Computed values

1. amorphous In-Ga-Zn oxide (In:Ga:Zn = 1:1:4), In atom (neighbours O at 2.07, 2.13, 2.15, 2.16 and 2.36 Å; nearest metal Zn at 3.03 Å; 4.94 Å from the defect) at an O vacancy (charge +1; the missing O was bonded to 4 Zn; nearest metals Zn at 1.8 Å, Zn at 2.1 Å, Zn at 3.1 Å, Zn at 3.2 Å and In at 3.4 Å): HSE06 on r2SCAN geometries (remark: a learned potential made the glass; it may ionize in a larger cell; this form is never the stable one in HSE06) s-orbital spin population in the atom's PAW sphere 0.004 electrons, p contribution to the atom's net spin in its projector augmented-wave (PAW) sphere 0.001 electrons, d spin density integrated over the atom's PAW sphere 0.000 electrons
2. amorphous-phase Ga₂O₃, Ga atom (neighbours O at 1.85 and 1.88 Å; H at 1.71 Å; nearest metal Ga at 3.01 Å; 1.71 Å from the defect) with the most spin in its sphere at an O vacancy holding one H (charge 0; as H on metal; the missing O was bonded to 3 Ga; nearest metals Ga at 1.9 Å, Ga at 2.2 Å, Ga at 2.3 Å, Ga at 3.0 Å and Ga at 3.5 Å): DFT (r2SCAN) (remark: a learned potential made the glass; this form is never the stable one in HSE06) s-orbital spin population in the atom's PAW sphere 0.213 electrons, p contribution to the atom's net spin in its projector augmented-wave (PAW) sphere 0.128 electrons, d spin density integrated over the atom's PAW sphere 0.001 electrons
3. amorphous In-Ga-Zn-O (In:Ga:Zn = 5:1:6), In atom (neighbours O at 2.09, 2.18, 2.19 and 2.27 Å; nearest metal Zn at 3.03 Å; 1.96 Å from the defect) with the most spin in its sphere at an O vacancy with one H 3.5 Å away (charge 0; as H on metal; the missing O was bonded to 3 In; the metals nearest to the vacant site are In at 2.0 Å, In at 2.3 Å, In at 2.5 Å, In at 2.8 Å and Zn at 3.4 Å): LAK on r2SCAN geometries (remark: a learned potential made the glass; it may ionize in a larger cell; this form is never the stable one in HSE06) s-orbital spin population in the atom's PAW sphere 0.097 electrons, p contribution to the atom's net spin in its projector augmented-wave (PAW) sphere 0.076 electrons, d spin density integrated over the atom's PAW sphere 0.004 electrons
4. amorphous In-Ga-Zn-O (In:Ga:Zn = 1:2:1), H atom (neighbours Zn at 1.80 Å (which has 4 O), In at 1.97 Å (5 O), In at 2.34 Å (5 O); nearest O at 2.27 and 2.35 Å) at an O vacancy holding one H (charge 0; as H on metal; the missing O was bonded to 1 In, 2 Ga and 1 Zn; nearest metals Ga at 1.8 Å, In at 1.9 Å, Zn at 2.6 Å, Ga at 2.6 Å and In at 3.6 Å): LAK on r2SCAN geometries (remark: a learned potential made the glass; this form is never the stable one in HSE06) s-orbital spin population in the atom's PAW sphere 0.026 electrons
5. amorphous InGaZnO₄ cooled from the melt at 3 K/ps, O atom (neighbours Zn at 1.90 Å (which has 4 O), Zn at 1.91 Å (4 O), In at 2.09 Å (4 O); 2.4 Å from the defect) at an O vacancy with one H 4.1 Å away (charge 0; as H on metal; the missing O was bonded to 1 In, 1 Ga and 1 Zn; the metals nearest to the vacant site are In at 2.2 Å, Zn at 2.3 Å, In at 2.5 Å, Zn at 2.5 Å and Zn at 3.2 Å): LAK on r2SCAN geometries (remark: a learned potential made the glass; the structure isn't a minimum in HSE06; it may ionize in a larger cell; this form is never the stable one in HSE06) s-orbital spin population in the atom's PAW sphere 0.006 electrons, p contribution to the atom's net spin in its projector augmented-wave (PAW) sphere 0.036 electrons
6. amorphous In-Ga-Zn oxide (In:Ga:Zn = 2:1:2), Zn atom (neighbours O at 1.91, 1.99 and 1.99 Å; H at 1.76 Å; nearest metal In at 2.93 Å; 1.76 Å from the defect) at an O vacancy with one H 3.3 Å away (charge 0; as H on metal; the missing O was bonded to 1 In, 1 Ga and 1 Zn; the metals nearest to the vacant site are In at 1.7 Å, Zn at 2.1 Å, In at 2.2 Å, Ga at 3.4 Å and In at 3.5 Å): DFT (r2SCAN) (remark: a learned potential made the glass; this form is never the stable one in HSE06) s-orbital spin population in the atom's PAW sphere -0.002 electrons, p contribution to the atom's net spin in its projector augmented-wave (PAW) sphere 0.000 electrons, d spin density integrated over the atom's PAW sphere 0.009 electrons
7. amorphous In-Ga-Zn-O (In:Ga:Zn = 2:3:1), In atom (neighbours O at 2.09, 2.12, 2.12, 2.18 and 2.47 Å; nearest metal Ga at 3.00 Å; 5.31 Å from the defect) at an O vacancy holding one H (charge 0; as H on metal; the missing O was bonded to 1 In and 2 Ga; nearest metals Ga at 1.7 Å, In at 2.2 Å, Ga at 2.4 Å, Ga at 3.4 Å and Ga at 3.8 Å): HSE06 on r2SCAN geometries (remark: a learned potential made the glass; this form is never the stable one in HSE06) s-orbital spin population in the atom's PAW sphere 0.032 electrons, p contribution to the atom's net spin in its projector augmented-wave (PAW) sphere 0.028 electrons, d spin density integrated over the atom's PAW sphere 0.015 electrons
8. amorphous InGaO_x (In/Ga = 3/1), In atom (neighbours O at 2.10, 2.15, 2.16, 2.19, 2.36 and 2.36 Å; nearest metal In at 3.12 Å; 4.72 Å from the defect) at an O vacancy with one H 3.2 Å away (charge 0; as H on metal; the missing O was bonded to 4 In; the metals nearest to the vacant site are In at 1.9 Å, In at 2.0 Å, In at 2.4 Å, In at 3.8 Å and In at 3.8 Å): DFT (r2SCAN) (remark: a learned potential made the glass; it may ionize in a larger cell; this form is never the stable one in HSE06) s-orbital spin population in the atom's PAW sphere 0.005 electrons, p contribution to the atom's net spin in its projector augmented-wave (PAW) sphere 0.002 electrons, d spin density integrated over the atom's PAW sphere 0.001 electrons
9. amorphous In-Ga-Zn oxide (In:Ga:Zn = 1:3:6), H atom (neighbours Ga at 1.69 Å (which has 3 O), Zn at 1.76 Å (3 O); nearest O at 2.62 and 2.73 Å) at an O vacancy holding one H (charge 0; as H on metal; the missing O was bonded to 1 In, 1 Ga and 2 Zn; nearest metals Ga at 1.9 Å, Zn at 2.0 Å, Zn at 2.3 Å, In at 2.8 Å and Ga at 3.6 Å): LAK on r2SCAN geometries (remark: a learned potential made the glass; it may ionize in a larger cell; this form is never the stable one in HSE06) s-orbital spin population in the atom's PAW sphere 0.004 electrons
10. amorphous In-Ga-Zn oxide (In:Ga:Zn = 2:1:1), In atom (neighbours O at 2.02, 2.11, 2.17, 2.17 and 2.39 Å; nearest metal In at 3.14 Å; 4.36 Å from the defect) at an O vacancy with one H 3.4 Å away (charge 0; as H on metal; the missing O was bonded to 3 In and 1 Zn; the metals nearest to the vacant site are Ga at 1.7 Å, In at 1.8 Å, In at 2.3 Å, Zn at 2.9 Å and In at 3.6 Å): DFT (r2SCAN) (remark: a learned potential made the glass; this form is never the stable one in HSE06) s-orbital spin population in the atom's PAW sphere 0.004 electrons, p contribution to the atom's net spin in its projector augmented-wave (PAW) sphere 0.001 electrons, d spin density integrated over the atom's PAW sphere 0.001 electrons
11. amorphous In-Ga-Zn-O (In:Ga:Zn = 1:1:2), In atom (neighbours O at 2.07, 2.12, 2.17, 2.20, 2.45 and 2.48 Å; nearest metal Ga at 3.09 Å; 4.79 Å from the defect) at an O vacancy holding one H (charge 0; as H on metal; the missing O was bonded to 2 In and 2 Zn; nearest metals In at 2.0 Å, Zn at 2.1 Å, In at 2.2 Å, Zn at 2.2 Å and Zn at 3.5 Å): LAK on r2SCAN geometries (remark: a learned potential made the glass; this form is never the stable one in HSE06) s-orbital spin population in the atom's PAW sphere 0.002 electrons, p contribution to the atom's net spin in its projector augmented-wave (PAW) sphere 0.001 electrons, d spin density integrated over the atom's PAW sphere 0.000 electrons
12. amorphous In-Ga-Zn oxide (In:Ga:Zn = 1:4:1), H atom (neighbours Ga at 1.64 Å (which has 3 O), In at 2.20 Å (5 O); nearest O at 2.59 and 2.75 Å) at an O vacancy holding one H (charge 0; as H on metal; the missing O was bonded to 1 In and 2 Ga; nearest metals Ga at 1.7 Å, Ga at 1.9 Å, In at 2.4 Å, Ga at 3.4 Å and Zn at 3.5 Å): LAK on r2SCAN geometries (remark: a learned potential made the glass; it may ionize in a larger cell; this form is never the stable one in HSE06) s-orbital spin population in the atom's PAW sphere 0.026 electrons
13. amorphous GaZnO_x (Ga/Zn = 2/1), H atom (neighbours Zn at 1.76 Å (which has 3 O), Ga at 1.80 Å (3 O); nearest O at 2.64 and 2.67 Å) at an O vacancy holding one H (charge 0; as H on metal; the missing O was bonded to 2 Ga and 1 Zn; nearest metals Ga at 1.8 Å, Zn at 2.0 Å, Ga at 2.4 Å, Ga at 2.6 Å and Zn at 3.2 Å): HSE06 on r2SCAN geometries (remark: a learned potential made the glass; it may ionize in a larger cell; this form is never the stable one in HSE06) s-orbital spin population in the atom's PAW sphere 0.024 electrons
14. amorphous In-Ga-Zn-O (In:Ga:Zn = 10:1:1), In atom (neighbours O at 2.03, 2.22, 2.29 and 2.30 Å; nearest metal In at 3.06 Å; 3.48 Å from the defect) with the most spin in its sphere at an O vacancy holding one H (charge 0; as H on metal; the missing O was bonded to 2 In and 1 Ga; nearest metals Ga at 2.1 Å, In at 2.4 Å, In at 2.8 Å, In at 3.2 Å and In at 3.5 Å): LAK on r2SCAN geometries (remark: a learned potential made the glass; it may ionize in a larger cell; this form is never the stable one in HSE06) s-orbital spin population in the atom's PAW sphere 0.205 electrons, p contribution to the atom's net spin in its projector augmented-wave (PAW) sphere 0.095 electrons, d spin density integrated over the atom's PAW sphere -0.008 electrons
15. amorphous In-Zn oxide (In:Zn = 5:1), H atom (neighbours In at 2.07 Å (which has 5 O), In at 2.15 Å (5 O), In at 2.25 Å (4 O); nearest O at 2.60 and 2.69 Å) at an O vacancy with one H 2.5 Å away (charge 0; as H on metal; the missing O was bonded to 3 In and 1 Zn; the metals nearest to the vacant site are In at 2.0 Å, In at 2.4 Å, In at 2.5 Å, In at 2.5 Å and Zn at 3.7 Å): DFT (r2SCAN) (remark: a learned potential made the glass; it may ionize in a larger cell; this form is never the stable one in HSE06) s-orbital spin population in the atom's PAW sphere 0.020 electrons
16. amorphous In-Ga-Zn-O (In:Ga:Zn = 5:1:3), H atom (neighbours Zn at 1.62 Å (which has 3 O), Zn at 1.68 Å (3 O); nearest O at 2.51 and 2.55 Å) at an O vacancy holding one H (charge 0; as H on metal; the missing O was bonded to 1 Ga and 2 Zn; nearest metals Zn at 1.6 Å, Zn at 2.0 Å, Ga at 2.3 Å, In at 3.1 Å and Ga at 3.4 Å): LAK on r2SCAN geometries (remark: a learned potential made the glass; it may ionize in a larger cell; this form is never the stable one in HSE06) s-orbital spin population in the atom's PAW sphere 0.003 electrons
17. amorphous InZnO_x (In/Zn = 2/1), O atom (neighbours Zn at 2.09 Å (which has 4 O), In at 2.10 Å (3 O), In at 2.17 Å (6 O), In at 2.27 Å (6 O); 3.16 Å from the defect) at an O vacancy holding one H (charge 0; as H on metal; the missing O was bonded to 3 In; nearest metals In at 1.8 Å, In at 2.3 Å, In at 2.3 Å, Zn at 3.1 Å and In at 3.5 Å): DFT (r2SCAN) (remark: a learned potential made the glass; it may ionize in a larger cell; this form is never the stable one in HSE06) s-orbital spin population in the atom's PAW sphere 0.003 electrons, p contribution to the atom's net spin in its projector augmented-wave (PAW) sphere 0.041 electrons
18. amorphous GaZnO_x (Ga/Zn = 1/5), H atom (neighbours Ga at 1.64 Å (which has 3 O), Ga at 1.73 Å (3 O); nearest O at 2.31 and 2.55 Å) at an O vacancy holding one H (charge 0; as H on metal; the missing O was bonded to 2 Ga and 1 Zn; nearest metals Ga at 1.9 Å, Ga at 2.1 Å, Zn at 2.5 Å, Zn at 2.8 Å and Zn at 2.8 Å): HSE06 on r2SCAN geometries (remark: a learned potential made the glass; it may ionize in a larger cell; this form is never the stable one in HSE06) s-orbital spin population in the atom's PAW sphere 0.001 electrons
19. amorphous InGaO_x (In/Ga = 1/1), O atom (neighbours Ga at 1.86 Å (which has 4 O), In at 2.20 Å (6 O), In at 2.30 Å (3 O), In at 2.56 Å (6 O); 5.27 Å from the defect) at an O vacancy holding one H (charge 0; as H on metal; the missing O was bonded to 3 In and 1 Ga; nearest metals Ga at 2.1 Å, In at 2.5 Å, In at 2.7 Å, In at 3.2 Å and In at 3.2 Å): HSE06 on r2SCAN geometries (remark: a learned potential made the glass; this form is never the stable one in HSE06) s-orbital spin population in the atom's PAW sphere 0.006 electrons, p contribution to the atom's net spin in its projector augmented-wave (PAW) sphere 0.049 electrons
20. amorphous GaZnO_x (Ga/Zn = 1/1), Zn atom (neighbours O at 2.00, 2.01 and 2.03 Å; H at 1.62 Å; nearest metal Ga at 2.77 Å; 1.59 Å from the defect) at an O vacancy holding one H (charge 0; as H on metal; the missing O was bonded to 1 Ga and 2 Zn; nearest metals Zn at 1.6 Å, Ga at 1.9 Å, Zn at 1.9 Å, Ga at 3.3 Å and Ga at 3.4 Å): HSE06 on r2SCAN geometries (remark: a learned potential made the glass; this form is never the stable one in HSE06) s-orbital spin population in the atom's PAW sphere -0.003 electrons, p contribution to the atom's net spin in its projector augmented-wave (PAW) sphere 0.016 electrons, d spin density integrated over the atom's PAW sphere 0.026 electrons
21. amorphous GaZnO_x (Ga/Zn = 1/2), O atom (neighbours Zn at 1.97 Å (which has 4 O), Zn at 1.98 Å (4 O), Zn at 2.02 Å (3 O), Zn at 2.05 Å (4 O); 3.86 Å from the defect) at an O vacancy holding one H (charge 0; as H on metal; the missing O was bonded to 1 Ga and 3 Zn; nearest metals Zn at 1.7 Å, Zn at 2.0 Å, Zn at 2.1 Å, Ga at 2.2 Å and Zn at 3.3 Å): HSE06 on r2SCAN geometries (remark: a learned potential made the glass; this form is never the stable one in HSE06) s-orbital spin population in the atom's PAW sphere 0.004 electrons, p contribution to the atom's net spin in its projector augmented-wave (PAW) sphere 0.033 electrons
22. amorphous InGaO_x (In/Ga = 1/2), In atom (neighbours O at 2.05, 2.11, 2.13, 2.25 and 2.26 Å; nearest metal Ga at 3.01 Å; 5.11 Å from the defect) at an O vacancy with one H 3.7 Å away (charge 0; as H on metal; the missing O was bonded to 3 Ga; the metals nearest to the vacant site are Ga at 1.8 Å, Ga at 1.9 Å, In at 2.7 Å, Ga at 2.9 Å and Ga at 3.8 Å): LAK on r2SCAN geometries (remark: a learned potential made the glass; this form is never the stable one in HSE06) s-orbital spin population in the atom's PAW sphere 0.002 electrons, p contribution to the atom's net spin in its projector augmented-wave (PAW) sphere 0.001 electrons, d spin density integrated over the atom's PAW sphere 0.000 electrons
23. amorphous GaZnO_x (Ga/Zn = 5/1), Zn atom (neighbours O at 1.90, 1.93, 1.95 and 2.36 Å; H at 1.74 Å; nearest metal Ga at 2.96 Å; 1.74 Å from the defect) at an O vacancy holding two H (charge +1; as two H on metals; the missing O was bonded to 2 Ga and 1 Zn; nearest metals Ga at 1.8 Å, Ga at 2.2 Å, Zn at 2.3 Å, Ga at 2.9 Å and Ga at 3.2 Å): DFT (r2SCAN) (remark: a learned potential made the glass; the structure isn't a minimum in HSE06; this form is never the stable one in HSE06) s-orbital spin population in the atom's PAW sphere -0.008 electrons, p contribution to the atom's net spin in its projector augmented-wave (PAW) sphere 0.024 electrons, d spin density integrated over the atom's PAW sphere 0.071 electrons
24. amorphous In-Ga-Zn-O (In:Ga:Zn = 3:1:2), In atom (neighbours O at 2.05, 2.06, 2.13, 2.17 and 2.20 Å; nearest metal In at 3.38 Å; 5.12 Å from the defect) at an O vacancy with one H 2.7 Å away (charge 0; as H on metal; the missing O was bonded to 1 In, 1 Ga and 2 Zn; the metals nearest to the vacant site are Ga at 1.7 Å, In at 2.0 Å, Zn at 2.8 Å, Zn at 3.0 Å and Zn at 3.0 Å): HSE06 on r2SCAN geometries (remark: a learned potential made the glass; it may ionize in a larger cell; this form is never the stable one in HSE06) s-orbital spin population in the atom's PAW sphere 0.003 electrons, p contribution to the atom's net spin in its projector augmented-wave (PAW) sphere 0.002 electrons, d spin density integrated over the atom's PAW sphere 0.001 electrons